{"formula": "Pd3Nb2S8", "sg": "Pbam", "xc": "DFT-PBEsol", "electron effective mass [m_e]": 0.57}
{"formula": "orthorhombic Sr₂HfTiO₆ (strontium hafnium titanium oxide)", "sg": "#25", "xc": "DFT-PBEsol", "electron effective mass [m_e]": 1.49}
{"formula": "orthorhombic CdHgBe₃Se₅ (cadmium mercury beryllium selenide)", "sg": "#44", "case": "+2.4% uniaxial strain along [100]", "xc": "DFT-PBE", "electron effective mass [m_e]": 0.13}
{"formula": "SnGe5N8", "sg": "R-3m", "case": "-1.6% biaxial strain in the (11-20) plane", "xc": "PBE+D3(BJ)", "electron effective mass [m_e]": 0.23}
{"formula": "monoclinic Al2 Ga1 N2 P1", "sg": "#4", "case": "on the lattice of GaAl2N2As", "xc": "WC", "electron effective mass [m_e]": 0.21}
{"formula": "monoclinic Mg₃ZnS₄ (magnesium zinc sulfide)", "sg": "#12", "case": "+2.4% biaxial strain in the (010) plane, other dimensions held", "xc": "DFT-r2SCAN", "electron effective mass [m_e]": 0.36}
{"formula": "ReO3-type WO₃", "case": "-3% uniaxial strain along [110]", "lab value": "unstrained WO3 (P21/c): electron mass 0.9 m_e (298 K, approximate value)", "xc": "DFT-PBEsol", "remark": "doubtful", "electron effective mass [m_e]": 0.23}
{"formula": "orthorhombic Sc₂YAl₃O₉ (scandium yttrium aluminum oxide)", "sg": "#65", "xc": "DFT-PBE", "electron effective mass [m_e]": 0.74}
{"formula": "trigonal Cd₅HgS₆ (cadmium mercury sulfide)", "sg": "#156", "xc": "DFT (LDA)", "electron effective mass [m_e]": 0.07}
{"formula": "rhombohedral Hf₂Zr₃O₁₀ (hafnium zirconium oxide)", "sg": "#166", "case": "-2% uniaxial strain along [0001]", "xc": "DFT-PBE", "electron effective mass [m_e]": 0.92}
{"formula": "rhombohedral Ge3 N8 Si3", "sg": "#146", "xc": "optB88-vdW", "electron effective mass [m_e]": 0.42}
{"formula": "monoclinic Ga₃AlP₄ (gallium aluminum phosphide)", "sg": "#8", "case": "-2% biaxial strain in the (010) plane", "xc": "DFT-r2SCAN", "electron effective mass [m_e]": 0.37}
{"formula": "In2O3", "sg": "R-3", "case": "+5.4% shear strain between [0001] and [11-20]", "lab value": "unstrained In2O3 (Ia-3): electron mass 0.3 m_e (density-of-states)", "xc": "BLYP+D3(BJ)", "electron effective mass [m_e]": 0.14}
{"formula": "rhombohedral Ba₂HgGa₂O₆ (barium mercury gallium oxide)", "sg": "#166", "xc": "DFT-PBEsol", "electron effective mass [m_e]": 0.21}
{"formula": "tetragonal LaBiAl₂O₆ (lanthanum bismuth aluminum oxide)", "sg": "#132", "xc": "r2SCAN+rVV10", "electron effective mass [m_e]": 0.48}
{"formula": "cubic K₂SnBr₆", "sg": "#225", "xc": "DFT-PBEsol", "electron effective mass [m_e]": 0.28}
{"formula": "BaCaTi2O6", "sg": "P4/mmm", "case": "+1.5% biaxial strain in the (110) plane", "xc": "DFT-r2SCAN", "electron effective mass [m_e]": 0.63}
{"formula": "monoclinic ZrO₂ (zirconium oxide)", "sg": "#12", "xc": "SCAN", "electron effective mass [m_e]": 2.25}
{"formula": "trigonal InGa₃Te₄ (indium gallium telluride)", "sg": "#156", "xc": "optB88-vdW", "remark": "doubtful", "electron effective mass [m_e]": 0.07}
{"formula": "orthorhombic YScGaN₃ (yttrium scandium gallium nitride)", "sg": "#44", "xc": "DFT-PBEsol", "electron effective mass [m_e]": 0.33}
{"formula": "monoclinic InGaO₃", "sg": "#12", "xc": "DFT-PBEsol", "electron effective mass [m_e]": 0.21}
{"formula": "SrSnF4", "sg": "P4/nmm", "xc": "rev-vdW-DF2", "electron effective mass [m_e]": 0.69}
{"formula": "vacancy-ordered double perovskite Cs₂PtCl₆", "case": "+0.5% uniaxial strain along [111]", "xc": "WC", "electron effective mass [m_e]": 0.89}
{"formula": "rutile GeO₂", "xc": "DFT-r2SCAN", "electron effective mass [m_e]": 0.25}
{"formula": "Bi5SbTe9", "case": "sheet, +1% biaxial strain in its plane", "xc": "r2SCAN+rVV10", "electron effective mass [m_e]": 0.10}
{"formula": "SnBr2", "sg": "Pnma", "case": "-2.4% biaxial strain in the (001) plane", "xc": "vdW-DF-C09", "electron effective mass [m_e]": 0.74}
{"formula": "trigonal Ga4 S2 Se1 Te1", "sg": "#156", "xc": "DFT (LDA)", "electron effective mass [m_e]": 0.13}
{"formula": "monoclinic Ge3 N8 Si2 Sn1", "sg": "#6", "xc": "DFT-PBE", "electron effective mass [m_e]": 0.30}
{"formula": "MgCdSSe", "sg": "P3m1", "case": "+1.2% uniaxial strain along [11-20]", "xc": "PBEsol+D3(BJ)", "electron effective mass [m_e]": 0.16}
{"formula": "Hf3Ti2O10", "sg": "I4/mmm", "case": "on the lattice of Hf3Zr2O10", "xc": "DFT-PBEsol", "remark": "doubtful", "electron effective mass [m_e]": 1.33}
{"formula": "rhombohedral Sc₂BiAlO₆ (scandium bismuth aluminum oxide)", "sg": "#146", "case": "+4.5% shear strain between [11-20] and [0001]", "xc": "DFT-PBE", "electron effective mass [m_e]": 0.90}
{"formula": "tetragonal ZrSn₂HfO₈ (zirconium tin hafnium oxide)", "sg": "#82", "xc": "DFT-PBE", "electron effective mass [m_e]": 0.42}